DFT results

ZnTaVO6 (P1) ((001) plane strained biaxially by +2%) was studied in PBEsol, where its longest Zn–neighbour distance in the first coordination sphere equals 1.986 Å and its strain along the (001) plane normal equals -0.602 %.